Compound  System  Method  Remark  Result
gas-phase reaction Hf(NHMe)(OMe)3 → HfH(OMe)3 + HN=CH2  -  ωB97M(2)//PBE0-D3(BJ)  not checked against measurements; the saddle lies below the separated products  activation enthalpy at 298 K (one step) 178.0 kJ/mol
P42/nmc ZrO₂ containing 3.12 cation% La, 3.12 cation% Al and compensating vacancies on 1.56% of O sites  fully relaxed Zr₃₀LaAlO₆₃ supercell, one special quasi-random structure  DFT (LDA)  the same calculation in r2SCAN+rVV10 missed its lab check  energy relative to the polar Pca21 phase -27.1 meV per formula unit
P42/nmc tetragonal Hf₀.₅Zr₀.₅O₂, Ca on 6.25% of cation sites, compensating O vacancies on 3.12% of O sites  Hf₁₅Zr₁₅Ca₂O₆₂ SQS supercell, one configuration, matched to the polar phase's (111) plane at +2% biaxial strain, own lowest-energy orientation  r²SCAN+rVV10  not checked against measurements; the tetragonal cell is distorted, and is tetragonal only on average  shortest edge of the pseudocubic cell 5.117 Å; middle edge of the pseudocubic cell 5.120 Å; longest edge of the pseudocubic cell 5.215 Å
amorphous Si₄₀C₄₄H₆₀ (SiC:H, [H] = 42 at.%)  reaction Si-CH3 + HF → Si-F + CH4 of one molecule with one Si-CH3 bond, for cleavage of one typical Si–C bond of length 1.88 Å, Si center bound to 4 C, departing C bound to 3 H and 1 Si, angles at C of 106°, 108° and 120° to the bond  rev-vdW-DF2 on r²SCAN+rVV10 geometries  barely checked against measurements; the glass is a bond-switching model; probably about 0.2 eV too low, to judge by coupled cluster on molecules  transition-state energy (relative to the free gas and the empty glass) 1.58 eV; activation barrier (from the molecule's lowest state beside the bond) 1.85 eV
CuO(111) at zero adsorbate coverage  ligand transfer O* + NbF5 → O-NbF4* + F*, which hands F to a top Cu atom (originally bonded to 3 O), cell area 1.39 nm²  HSE06-D3(BJ)//r²SCAN+rVV10  not checked against measurements; a higher saddle may lie on the way; r2SCAN+rVV10 distorts this crystal's cell  activation barrier (from the adsorbed state) 0.39 eV; transition-state energy (relative to the separated reactants) -2.13 eV; reverse barrier 0.25 eV
the reaction CuO(Me-amd)* → CuO* + Me-amd* on Cu(111)  Me-amd: N,N'-dimethylacetamidinate  RPBE//rev-vdW-DF2  this method puts whole depositions too far uphill  reaction energy (each species adsorbed separately) 0.68 eV
CH₃ adsorbed on the clean W(110) surface  intact molecule, surface coverage 0.88 nm^-2  vdW-DF2  -  shortest bond from adsorbate C to surface W 2.35 Å
Mo(NH3)Cp adsorbed on Mo/N-terminated β-Mo2N(001)  -  rev-vdW-DF2  -  net Bader charge on the adsorbate 0.12 e; work function change on adsorption (one adsorbate per 1.08 nm²) -0.89 eV; highest harmonic wavenumber of the adsorbate 3377 cm-1